Task: estimate the r2SCAN result for C at a Si site of the coincidence interface joining the (110) face of tetragonal MoSi₂ to the (110) face of bcc Ta (substituting on the most compressed Si site, one solute atom per 1.06 nm², matched at 3:7 surface cells, rotated by 24.7°, Ta strained by 1.4% and -3.1%) (remark: not checked against measurements; an idealized interface, with no sites tried inside the Ta).
Answer: segregation energy from a substitutional site in bulk MoSi2 (negative if bound) -0.23 eV

Task: estimate the r2SCAN result for Al substituting for Si at the coincidence interface of tetragonal MoSi2(110) with β-Si3N4(0001) (substituting on the most compressed Si site, one solute atom per 0.53 nm², matched at 3:1 surface cells, rotated by 29.9°, Si3N4 strained by 3.1% and 2.8%) (remark: not checked against measurements; an idealized interface, with no sites tried inside the Si3N4).
Answer: segregation energy from a substitutional site in bulk MoSi2 (negative if bound) -0.08 eV

Task: estimate the PBEsol result for As substituting for Si at the coincidence interface of tetragonal MoSi2(110) with TiN(001) (one solute atom per 1.06 nm², matched at 6:12 surface cells, rotated by 1.7°, TiN strained by 2.7% and -3.8%) (remark: not checked against measurements; an idealized interface, with no sites tried inside the TiN).
Answer: segregation energy from a substitutional site in bulk MoSi2 (negative if bound) (most stable site) -0.64 eV